wurtzite GaN, Mn_{Ga}–Al_{Ga} pair, charge 0, spin 2, about Cs symmetry, nucleus: Al with 4 N at 1.87 to 1.90 Å, part of the defect, 3.2 Å from the atom with the most spin
functional: HSE06
remark: the isotropic part lacks core polarization
isotropic ²⁷Al hyperfine coupling a: 2.83 MHz
axial ²⁷Al hyperfine coupling b (A∥ = a + 2b): 0.58 MHz

an O vacancy near the interface of SiO2 on relaxed Si0.25Ge0.75(001), 0.1 Å into the Si0.25Ge0.75 from interface 1, total charge 0, reaction: Si-Si + HF → Si-F + H-Si
functional: HISS
remark: one path at one site in one model; an end point may not be fully relaxed; not checked against measurements
energy of the initial state relative to the neutral site alone and HF in the gas: -0.02 eV
energy of the transition state relative to the neutral site alone and HF in the gas: 2.01 eV
energy of the final state relative to the neutral site alone and HF in the gas: -0.02 eV

gaseous V(NtBu)Br3, name: tribromo(tert-butylimido)vanadium
functional: ωB97M-V//ωB97X-D3(BJ)
Br 4p share of the orbital emptied by vertical ionization: 65 %
N 2p share of the orbital emptied by vertical ionization: 22 %
V 3d share of the orbital emptied by vertical ionization: 6 %
C 2p share of the orbital emptied by vertical ionization: 6 %
root-mean-square radius of the orbital emptied by vertical ionization: 2.3 Å

adsorbate-free Mo (110) facet, O atom (bonded to C and Si) of intact adsorbed (3-aminopropyl)triethoxysilane, at a coverage of 0.65/nm²
functional: r2SCAN ΔSCF on r2SCAN+rVV10 geometries
remark: its lab check passed, but had no case like this; the hole is probably overscreened in this small cell; a charge-transfer final state, so the main line may lie higher
core-level O 1s binding energy (from the Fermi level, calibrated to one measured line): 533.02 eV

the reaction HCl* → Cl* + H* on Al/Rh-terminated RhAl(110) precovered with 8.9 O per nm², 1.01 nm² cell
functional: r2SCAN+rVV10//rev-vdW-DF2
remark: the same calculation in rev-vdW-DF2 missed its lab check on clean surfaces' barriers; the saddle has no imaginary mode on a rigid slab; the surface itself rearranges; may include a further rebuilding of the surface; the clean surface's value is doubtful; the top lies below the separated reactants or products
energy of the transition state less that on the clean surface, both relative to the gas: -0.25 eV

amorphous In-Zn oxide (In:Zn = 1:3), O atom (bonded to 4 Zn; 3.40 Å from the defect) at interstitial H (charge -1; as a hydroxyl; nearest metals In at 2.5 Å, Zn at 2.5 Å, Zn at 2.6 Å, Zn at 2.6 Å and Zn at 2.7 Å)
functional: r2SCAN
remark: not checked against measurements; a learned potential made the glass; it may ionize in a larger cell; metals trap two of the electrons, and in HSE06 such forms are almost never as stable as charge +1; includes a lasting rearrangement of the glass; without the cell's charged background, about 0.2 eV higher per unit of positive charge; with the core hole its sign may differ
initial-state O 1s binding-energy shift (relative to its element's mean in the defect-free film): -0.23 eV
initial-state O 1s binding-energy shift (relative to the same atom without the defect): 0.13 eV

interstitial Pd in a-SiN:H with 20 at.% H, charge state -1, averaged over the lowest-energy site in each cell
functional: r2SCAN
remark: this method missed its lab check; the glass is a bond-switching model; the guest binds to a flaw of the glass in some cells
distance from Pd to its nearest atom: 1.72 Å

AlCl₃* → AlCl₂* + Cl* on Al/Ru-terminated RuAl(110)
functional: optB88-vdW//rev-vdW-DF2
remark: this method puts whole depositions too far uphill
reaction energy (each species adsorbed separately): 0.06 eV